First-principles data

[r2SCAN molecular dynamics] Si3N4, Si primary knock-on atom (PKA), β-Si3N4 form, 0 K, 182-atom system, knock-on of an atom with 4 bonded N neighbours, aimed 25° away from one and about 3° away from [11-20], initial line of flight missing the N site 1.6 Å ahead by 0.7 Å (remark: not checked against measurements): energy stored in the relaxed damage (after a recoil of 39.1 eV) = 10.12 eV, energy stored in the relaxed damage (after a recoil of 42.8 eV) = 10.15 eV
[PBEsol on r2SCAN geometries] AlN (P6_3mc, #186), N primary knock-on atom (PKA), wurtzite, PKA bonded to 4 Al, 192-atom supercell at 0 K, recoil direction [-0.79 -0.21 1 -0.34], 40° from the direction to a bonded neighbor, impact parameter 1.2 Å with the Al atom 1.5 Å ahead, single trajectory at a PKA energy of 29.7 eV (remark: not checked against measurements): energy stored in the relaxed damage = 8.62 eV
[DFT (r2SCAN)] SiC (F-43m, #216), C primary knock-on atom (PKA), single 18.8 eV recoil event in a 184-atom cell at 0 K, 4-fold Si coordination, launched ~3° from [100] and 52° from the vector to a bonded neighbour, initial line of flight passing 0.2 Å from the C atom 4.3 Å ahead (remark: not checked against measurements): energy stored in the relaxed damage = 11.54 eV
[HSE06 on r2SCAN geometries] HfO2, recoiling Hf atom, monoclinic baddeleyite structure, axes a < b < c, β = 99°, bonded to 7 O, 192-atom cell at 0 K, kicked about 3° off [100], 33° from pointing at a bonded neighbour, on a line that passes 1.1 Å from the O atom 1.7 Å ahead, one trajectory after a recoil of 14.3 eV (remark: not checked against measurements): energy stored in the relaxed damage = 2.86 eV
[r2SCAN molecular dynamics] Si2N2O, N primary knock-on atom (PKA), sinoite-type, a > b > c, coordinated by 3 Si, 200-atom cell, T = 0 K, initial velocity along [0.34 0.45 -1], 51° from a bond vector toward a neighbor, aimed to miss the Si atom 1.1 Å ahead by 1.3 Å (remark: not checked against measurements): energy stored in the relaxed damage (after a recoil of 17.2 eV) = 9.88 eV
[HSE06 on r2SCAN geometries] C (Fd-3m, #227), C primary knock-on atom (PKA), PKA bonded to 4 C, 184-atom supercell, T = 0 K, recoil about 3° off [-1-1-1] and 69° from the direction to a bonded neighbor, impact parameter 0.2 Å with the C atom 4.6 Å ahead, single trajectory at a PKA energy of 32.6 eV (remark: not checked against measurements; run without spin, though a magnetic state lies lower): energy stored in the relaxed damage = 18.96 eV
[HSE06 on r2SCAN geometries] GaAs (F-43m), recoiling As atom, bonded to 4 Ga, 144-atom cell at 0 K, kicked about 3° off [-1-1-1], 3° from pointing at a bonded neighbour, on a line that passes 0.1 Å from the Ga atom 2.5 Å ahead, one trajectory after a recoil of 10.9 eV (remark: not checked against measurements): energy stored in the relaxed damage = 5.50 eV
[r2SCAN molecular dynamics] SiO2, Si primary knock-on atom (PKA), 180-atom α-quartz-type supercell at 0 K, primary knock-on atom with 4 bonded O neighbors, impulse approx. 3° from a PKA→O bond vector and 3° from the direction toward a bonded neighbor, polar angle 109° from c, O atom at forward distance 1.6 Å and perpendicular distance 0.1 Å (remark: not checked against measurements): energy stored in the relaxed damage (after a recoil of 29.7 eV) = 9.00 eV